compound	case	method	remark	relative energy of the transition structure (zero: neutral passivated defect alone + gaseous NH3) [eV]	E_final − [E(isolated neutral passivated site) + E(NH3, gas)] [eV]
•Ga≡N3 defect near the Al2O3/Al0.25Ga0.75N(0001) interface	0.9 Å into the Al0.25Ga0.75N from interface 1, the Ga face, (0001), of Al0.25Ga0.75N against Al2O3, total charge 0, reaction: Ga-H + NH3 → Ga-NH2 + H2	HSE06	one path at one site in one model; an end point may not be fully relaxed; not checked against measurements	2.07	1.43